First-principles data

## BaNiCu2 (11-20) surface (space group R3m, no. 160), 8.3-Å-thick slab
r2SCAN results
D(E) averaged from about 0.2 eV below to about 0.2 eV above E_F: 0.516 states/eV per atom